Computed values

MgCdGe (F-43m, cubic), uniaxial ε_[111] = +2.25%, ε⊥ = 0
functional: WC
calculated band gap: 0.00 eV

O2BrF (Cc, monoclinic), pressure: 3 GPa
functional: SevenNet-l3i5+D3(BJ) (machine-learned potential)
volume: 14.2 Å³/atom

TaTe2 (R3m), at 6 GPa
functional: LDA (VWN)
density of states within about 0.2 eV of the Fermi level: 0.855 states/eV per atom
mean Fermi velocity: 2.724 10⁵ m/s

PbGe3 (I-42d)
functional: PBEsol
volume: 26.8 Å³/atom

Si (Ia-3), -1.5% uniaxial strain along [110]
functional: PET-OMAD-S (machine-learned potential)
energy relative to the unstrained cell: 1.221 meV/atom
uniaxial stress, positive in tension: -1.625 GPa

VSi3C4 (R3m, rhombohedral)
functional: r²SCAN
volume: 10.7 Å³/atom

Sc2Ni2O7 (Fd-3m, cubic)
functional: PET-OMAD-S (machine-learned potential)
bulk modulus: 220 GPa

ordered Cs0.5K0.25Rb0.25Mg0.5Cd0.5Sb (Fmm2, orthorhombic)
functional: LDA
calculated band gap: 0.19 eV

AgNi2AsO6 (R3), spins ferromagnetic
functional: r²SCAN
net moment: 0.20 μB/atom

Mn2Pt3Ni5 (P4/mmm, tetragonal)
functional: MACE-MPA-0 (machine-learned potential)
lowest optical phonon at the zone centre (negative if imaginary): 47.24 cm⁻¹

Na3SbTe4 (Cmmm, orthorhombic)
functional: PET-MAD-S 1.6 (machine-learned potential)
remark: doubtful: it relaxed to a cell whose proportions differ from the given one's by over 8%
energy of formation: -0.61 eV/atom

Zr8MnNi (C2/m, monoclinic), [010] axis strained uniaxially by +0.75%
functional: PBEsol
volume: 19.6 Å³/atom